Calculations on PdIrLaSb2 (P4/nmm) with HSE06 hybrid DFT yield a calculated band-gap energy of 0.00 eV.

Calculations on NpSrCsCl6 (P-31c) with r²SCAN+U yield an energy above hull (E_hull) of 54 meV/atom and a ρ_calc of 3.11 g/cm³.